Formula & Space group & Functional & Result \\
\hline
C$_6$H$_8$Cl$_3$NO & P2$_1$/c & r2SCAN+rVV10 & electron m* (∥ b) 1.4 m_e; conduction-band effective mass along a 5.2 m_e \\
Rb3Sr2NpS6 & C2/m & r2SCAN+rVV10 & calculated minimum vertical gap between the valence and conduction bands 0.83 eV; calculated band gap in the presence of spin-orbit coupling 0.81 eV \\
Zn$_2$OS & I$\bar{4}$2d & r2SCAN & abs(C$_Q$) for O 1.34 MHz; highest O NQR frequency 0.402 MHz; electric field gradient (EFG) V$_{zz}$ at sulfur nuclei -2.70 ×10²¹ V/m²; (V$_{xx}$ − V$_{yy}$)/V$_{zz}$ at the S site 0.00; abs(C$_Q$) for S 4.54 MHz; highest S NQR frequency 2.27 MHz \\
Ga$_5$Al$_7$ & C2/m & r2SCAN & unscreened free-electron (Drude) plasma energy 10.33 eV; minimum unscreened plasma energy over polarizations 10.03 eV; lowest-energy plasmon 14.80 eV; −ε′/ε″ (633 nm) 4.1; solar absorptance of an opaque sample 6 %; VLT (10 nm film) 8 % \\
NiV$_2$Te$_6$ & C2/m & r2SCAN+rVV10 & mean net atomic charge of Ni from Bader analysis 0.08 e; mean net atomic charge of V from Bader analysis 1.12 e; mean net atomic charge of Te from Bader analysis -0.39 e \\
ZrTi$_2$InC & P4/mmm & r2SCAN & avg. Bader vol. (Zr) 15.0 Å^3; avg. Bader vol. (Ti) 12.0 Å^3; avg. Bader vol. (In) 29.1 Å^3; avg. Bader vol. (C) 14.8 Å^3 \\
HfVAl & Imma & r2SCAN & electric field gradient (EFG) V$_{zz}$ at hafnium nuclei -8.94 ×10²¹ V/m²; (V$_{xx}$ − V$_{yy}$)/V$_{zz}$ at the Hf site 0.18; abs(C$_Q$) for Hf 728 MHz; highest Hf NQR frequency 156 MHz; electric field gradient (EFG) V$_{zz}$ at vanadium nuclei -1.48 ×10²¹ V/m²; (V$_{xx}$ − V$_{yy}$)/V$_{zz}$ at the V site 0.11 \\
Zn$_2$WMoO$_6$ & P2$_1$/c & r2SCAN+U & electric field gradient (EFG) V$_{zz}$ at molybdenum nuclei 6.11 ×10²¹ V/m²; (V$_{xx}$ − V$_{yy}$)/V$_{zz}$ at the Mo site 0.28; abs(C$_Q$) for Mo 3.25 MHz; highest Mo NQR frequency 0.961 MHz \\
Ni$_2$RhPd & I4/mmm & r2SCAN & CIELAB lightness L* 88; a* coordinate in CIELAB color space -1; CIE 1976 b* coordinate 3; chroma C* 3 \\
Sc3TlC & Pm-3m & r2SCAN & elastic shear modulus 90.1 GPa; Young modulus 210 GPa; Poisson's ratio σ 0.17; mass density 6.25 g cm⁻³; hydrostatic bulk modulus 105 GPa; universal elastic anisotropy index 0.01 \\
Ti$_6$SnBi$_2$ & P$\bar{6}$2m & r2SCAN & volume per atom 20 Å³ per atom \\
C4H12Br4PtS2 & P21/c & r2SCAN+rVV10 & avg. Bader vol. (Pt) 16.2 Å^3; avg. Bader vol. (C) 10.4 Å^3; avg. Bader vol. (H) 6.1 Å^3; avg. Bader vol. (S) 18.3 Å^3; avg. Bader vol. (Br) 35.9 Å^3 \\